Calculated properties

| Formula | Space group | System | Functional | Remark | Surface energy [J/m²] |
|---|---|---|---|---|---|
| Ta4Nb2C5(110) surface | C2/m | t_film = 4.5 Å | PET-OMat-S (machine-learned potential) | - | 2.56 |
| MgGaNO(100) surface | Pca21 | t_film = 11.2 Å | LDA | doubtful: it includes the strain energy of another functional's geometry | 1.72 |